At the harmonic transition-state theory on RPBE//rev-vdW-DF2 level, the TaN(101̄1) surface reaction Ta(NH₂)F₄* → Ta(NH₂)F₃* + F* (ε phase, N-terminated slab) shows a log10 of the forward rate constant in s⁻¹ (200 °C) of 10.9, a log10 of the forward rate constant in s⁻¹ (300 °C) of 11.3, a log10 of the forward rate constant in s⁻¹ (400 °C) of 11.5 and a log10 of the backward rate constant in s⁻¹ (300 °C, per site at unit coverages) of 2.1.
At the transition-state theory on ωB97M-V//PBE0-D3(BJ) level, the gas-phase reaction POCl3 + H2O → POCl2(OH) + HCl (remark: not checked against measurements; the barrier from the reactants' complex may be much higher) shows a log10 of the rate per molecule in s⁻¹ under 100 Pa of the co-reactant (200 °C) of -14.4, a log10 of the rate per molecule in s⁻¹ under 100 Pa of the co-reactant (300 °C) of -11.4 and a log10 of the rate per molecule in s⁻¹ under 100 Pa of the co-reactant (400 °C) of -9.3.
At the ωB97M-V//r2SCAN+rVV10 level, hexafluorobutadiene adsorbed on bare amorphous InGaZnO4 (coverage 0.86 per nm², intact) (remark: not checked against measurements; one small patch, and a learned potential made the glass; a bond of the surface opens) shows an adsorption energy (negative if bound) of -3.38 eV.
According to r2SCAN+rVV10, an N atom (bonded to 2 C and Al; one of 4 alike) of gaseous tris(dimethylamido)aluminium dimer ([Al(NMe2)3]2) (isolated molecule) has a bond length N-C of 1.44 Å and a bond length N-Al of 1.80 Å.
At the CCSD(T)//ωB97X-D3(BJ) level, gaseous MoCl4I (name: tetrachloroiodomolybdenum) (remark: not checked against measurements; a ground state's spin is unsure) shows an adiabatic ionization energy of 8.85 eV.
According to r2SCAN, Pb on Hf's site in monoclinic HfO2 [P21/c] (net spin 0 μB at charge 0 and 1 μB at charge -1) (remark: one charge is never the lowest (negative U); such barriers missed their lab check, and real ones can be far lower) has a classical capture barrier from the configuration-coordinate curves (electron capture at charge 0) of 0.23 eV and a Marcus capture barrier (electron capture at charge 0) of 0.22 eV.
At the r2SCAN+rVV10 level, the reaction O-H* + SiMe3(NMe2) → O-SiMe3* + HNMe2 (SiMe3(NMe2) = (dimethylamino)trimethylsilane) on hydroxylated rutile SnO2(110), with 4.7 terminal OH and 4.7 bridging OH per nm² (1.29 nm² cell) (remark: sensitive to the slab's thickness) shows a length of the new Si-O bond in the product of 1.70 Å.
At the r2SCAN+rVV10 level, a coherently strained Zn film on bare TaC(100) (2 monolayers) shows a work function of 3.94 eV, a shortest distance from the first layer to substrate C of 2.08 Å, a Bader charge per atom of the first layer of 0.15 e and a magnitude of the top layer's Hirshfeld spin moment per atom of 0.00 μB.
According to LC-ωPBE, an N dangling bond (backed by three Ga) near the interface of SiO2 on the polar faces of Al0.25Ga0.75N (1.0 Å into the Al0.25Ga0.75N from interface 2, the N face, (000-1), of Al0.25Ga0.75N against SiO2, total charge 0, reaction: N• + H2 → N-H + H) (remark: one path at one site in one model; not checked against measurements) has an energy of the initial state relative to the neutral dangling bond alone and H2 in the gas of 0.80 eV, an energy of the transition state relative to the neutral dangling bond alone and H2 in the gas of 1.29 eV, an energy of the final state relative to the neutral dangling bond alone and H2 in the gas of 0.12 eV and a reaction energy from separated reactants to separated products of -0.21 eV.
At the DD-r2SCAN level, Hf on Ga's site in zinc-blende GaAs [F-43m] (net spin 0 μB at charge +1 and 1 μB at charge 0) (remark: such barriers missed their lab check, and real ones can be far lower) shows a classical capture barrier from the configuration-coordinate curves (electron capture at charge +1) of 0.00 eV and a Marcus capture barrier (electron capture at charge +1) of 0.00 eV.
According to RPBE on r2SCAN geometries, Ge diffusion by exchange with a vacancy in tantalum disilicide [P6₂22] (on Si's site, paired with a vacancy of Si) (remark: the same calculation in r2SCAN missed its lab check) has an activation energy of diffusion at a fixed vacancy concentration of 0.67 eV.
At the HSE06 level, tetragonal (P42/nmc) ZrO2 with S on 3.12% of the anion sites (stress-free, Zr32O62S2 cell) (remark: not checked against measurements; the tetragonal cell is distorted, and is tetragonal only on average) shows a computed band gap (counting any defect levels) of 4.10 eV.
At the ωB97M-V/C-PCM//B3LYP-D4 level, the aqueous cleavage of the Ga-O bond of Ga(OH)2(H2O)-OIn(OH)2(H2O) (a cluster model of an oxide of In, Ga, Zn or Sn, such as IGZO or ITO) by F⁻ (3 further explicit waters, etchant at 1 mol/L, a path on which the metal first binds the new group) (remark: this method missed its lab check; includes the metal's uptake of water; the metal may hold too few waters; forms with a further bridge, which can be much lower, were left out) shows a Gibbs energy of the reactant complex relative to the separated reactants (25 °C) of -47.1 kJ/mol, a Gibbs energy of the first transition state relative to the separated reactants (Ga-F forms, 25 °C) of -20.3 kJ/mol, a Gibbs energy of the intermediate relative to the separated reactants (with the bond whole and a new group other than water on the metal, 25 °C) of -52.8 kJ/mol, a Gibbs energy of the second transition state relative to the separated reactants (Ga-O breaks, 25 °C) of -34.4 kJ/mol and a Gibbs energy of the product complex relative to the separated reactants (25 °C) of -41.9 kJ/mol.
According to ωB97M-V//ωB97X-D3(BJ), gaseous Fe(dmbd) (name: (2,3-dimethylbutadiene)iron) (remark: spin-contaminated) has a C 2p share of the orbital emptied by vertical ionization of 50 %, a Fe 4s share of the orbital emptied by vertical ionization of 38 %, a H 1s share of the orbital emptied by vertical ionization of 5 % and a root-mean-square radius of the orbital emptied by vertical ionization of 2.2 Å.
At the ωB97X-D3(BJ) level, gaseous PtMe2(cod)⁻ (doublet, anion of: (1,5-cyclooctadiene)dimethylplatinum) (remark: more diffuse functions might bind the anion more; the ion is at best metastable) shows a Hirshfeld charge on the Pt atom of 0.34 e, a Hirshfeld charge on each methyl ligand of -0.33 e, a Hirshfeld charge on the 1,5-cyclooctadiene ligand of -0.69 e, a Hirshfeld spin population on the Pt atom of 0.30, a Hirshfeld spin population on each methyl ligand of 0.05 and a Hirshfeld spin population on the 1,5-cyclooctadiene ligand of 0.60.
According to TASK, O-deficient site (V_O) with 2 Cl added, close to the a-Al₂O₃/a-InGaZnO₄ interface (0.2 Å into the amorphous InGaZnO4 from interface 1) (remark: one site in one model; a metastable level in HSE06; the glass itself may hold the carrier; the same calculation in HSE06 missed its lab check) has a transition level above valence band of amorphous InGaZnO4 (+2/+1) of 0.67 eV.
At the r2SCAN ΔSCF on HSE06 geometries level, an O atom (bonded to 1 H at 0.97 Å and 2 Si at 1.74 to 1.75 Å; bonded to the added H; 6.3 Å into the amorphous SiO2 from the interface) at interstitial H (charge +1; 6.7 Å into the amorphous SiO2 from the interface) in a stack of monoclinic HfO2(001) on amorphous SiO2 (remark: atoms' shifts narrowly missed their lab check; one small model of the interface; includes this model's interface dipole) shows a core-level O 1s binding-energy shift (relative to the mean line inside the monoclinic HfO2 without the defect) of 5.91 eV.
According to HSE06-D3//r2SCAN+rVV10, EtSH adsorbed on bare Ge(100), with buckled dimers (p(2×2)) (coverage 0.78 per nm², intact) (remark: the same calculation in r2SCAN+rVV10 missed its lab check) has an adsorption energy (negative if bound) of -1.26 eV.
According to PBE0-D3(BJ)//ωB97X-D3(BJ), the gas-phase ion-pair formation e⁻ + BMe2(OtBu) → BMe(OtBu)⁺ + CH3⁻ + e⁻ (remark: not checked against measurements) has a thermochemical threshold energy at 0 K of 9.52 eV.
At the transition-state theory with Eckart tunneling on ωB97M-V//ωB97X-D3(BJ) level, the protolytic elimination of HF from WF₆ + CH₃OH to form W(CH₃O)F₅ in the gas phase (remark: this method missed its lab check on rates) shows a log10 of the reaction probability per collision (100 °C, high-pressure limit) of -12.3, a log10 of the reaction probability per collision (200 °C, high-pressure limit) of -10.7, a log10 of the reaction probability per collision (300 °C, high-pressure limit) of -9.6 and a log10 of the reaction probability per collision (400 °C, high-pressure limit) of -8.9.
According to ωB97M-V/SMD//B3LYP-D4 with no outer waters, the aqueous conversion of [Ru(C6H6NO6)(H2O)2] (octahedral, doublet, ligand bound by 1 amine N and 3 carboxyl O) to [Ru(C6H6NO6)(H2O)3] (octahedral, doublet, ligand bound by 1 amine N and 2 carboxyl O) (balanced by liquid water; ligand, in any protonation state: nitrilotriacetate) (remark: not checked against measurements) has a standard Gibbs energy change at 25 °C of 34.0 kJ/mol.
At the PBEsol level, tetragonal (P42/nmc) ZrO2 with Al on 9.38% of the cation sites and V on 9.38% of the cation sites (stress-free, one quasi-random Zr26Al3V3O64 cell) (remark: the same calculation in r2SCAN+rVV10 missed its lab check; the tetragonal cell is distorted, and is tetragonal only on average; the cell is held, and may deform if free; linear only in small fields) shows a mean static permittivity (at fixed strain) of 39.1, a lowest principal static permittivity (at fixed strain) of 20.8, a middle principal static permittivity (at fixed strain) of 42.8 and a highest principal static permittivity (at fixed strain) of 53.7.
At the rev-vdW-DF2//r2SCAN+rVV10 level, the reaction O-H* + MoOF4 → O-MoF4(OH)* on hydroxylated m-ZrO₂(1̄11) surface (4.5 bridging OH/nm²) (1.33 nm² cell) (remark: r2SCAN+rVV10 missed its lab check on barriers; other bonds change too) shows a transition-state energy (relative to the separated reactants) of -1.04 eV.
At the r2SCAN+rVV10 + transition-state theory with a kT/h prefactor level, a Si dangling bond (backed by three Si, a model of the Pb1 centre) near the interface of SiO₂ on Si(001) (0.6 Å into the Si from interface 2, total charge 0, reaction: Si-H + HF → Si-F + H2) (remark: one path at one site in one model; not checked against measurements) shows a log10 of the zero-point-corrected forward rate per second (at 125 °C) of -4.8 and a log10 of the zero-point-corrected forward rate per second (at 400 °C) of 2.7.
According to PBEsol on r2SCAN+rVV10 geometries, (001)-oriented polar orthorhombic Hf₀.₅Zr₀.₅O₂ (space group Pca2_1) between short-circuited (110)-oriented molybdenum electrodes (10 cation planes thick, ordered alloy, bcc Mo strained to fit the film, abrupt single-domain model, polarization counted from cubic fluorite) (remark: the same calculation in HSE06 missed its lab check) has an electron barrier (interface that the polarization points away from) of 1.40 eV, an electron barrier (interface that the polarization points toward) of 1.21 eV, a hole barrier (interface that the polarization points away from) of 2.64 eV and a hole barrier (interface that the polarization points toward) of 2.82 eV.
According to r2SCAN + spin-orbit coupling + Boltzmann transport with a constant relaxation time, B2 LuAu [Pm-3m] (r2SCAN structure) (remark: the same calculation in r2SCAN missed its lab check on Hall coefficients for a constant mean free path) has an ordinary weak-field Hall coefficient at 295 K (negative if electron-like) of 0.727 ×10⁻¹⁰ m³/C.
At the HSE06 on r2SCAN geometries level, a Ga atom (bonded to 5 O; 3.99 Å from the defect) at an O vacancy (charge 0; the missing O was bonded to 4 Ga; nearest metals Ga at 1.4 Å, Ga at 2.0 Å, Ga at 2.1 Å, Ga at 2.2 Å and Ga at 3.4 Å) in am-Ga₂O₃ (remark: such values missed their lab check; a learned potential made the glass) shows a quadrupole coupling C_Q of ⁷¹Ga of -24.1 MHz.
At the RPBE//rev-vdW-DF2 level, acac(ads) + N₂H₄(ads) → Hacac(ads) + NH₂NH(ads) on Rh(111) (Hacac: acetylacetone (enol), acac: acetylacetonate) (remark: not checked against measurements) shows a reaction energy (each species adsorbed separately) of -0.22 eV.
According to RPBE//rev-vdW-DF2, the reaction TiBr* → Ti* + Br* on Si-terminated TiSi(210) (axes b < c < a) has an activation barrier from the adsorbed reactant of 1.17 eV.
According to r2SCAN+rVV10, (benzene)(1,3-cyclohexadiene)ruthenium adsorbed on a full inhibitor layer of bis(dimethylamino)dimethylsilane (bound by SiMe2(NMe2)2 + H* → SiC4H12N* + C2H7N; 0.7 per nm²) on amorphous SiO₂ with a methylated surface, used as a model of SiOCH, having 2.8 Si-CH₃ and 1.4 OH per square nanometer (1.45 nm² cell) (remark: not checked against measurements; one patch of a glass that a learned potential made; the slab may have a lower form) has a molecular adsorption energy (negative if bound) of -0.67 eV.
According to r2SCAN ΔSCF on r2SCAN+rVV10 geometries, a C atom (bonded to H, 2 C and Hf, and to Ru of the surface) of intact adsorbed HfCp2Cl2 on clean (0001) surface of ruthenium (coverage 0.99 per nm²) (remark: its lab check passed, but had no case like this; at best metastable, as a reacted form is lower) has a core-level C 1s binding energy (from the Fermi level, calibrated to one measured line) of 284.61 eV.
According to optB88-vdW//rev-vdW-DF2, the reaction Ti(N(CH3)2)2Cl2* + SiI3* → Ti(N(CH3)2)2Cl* + SiClI3* on Si-terminated C54-TiSi2(111) (remark: the same calculation in rev-vdW-DF2 missed its lab check; a lower path, on which other bonds change too, may exist; further bonds break past the saddle) has an activation barrier from the separately adsorbed reactants of 1.72 eV.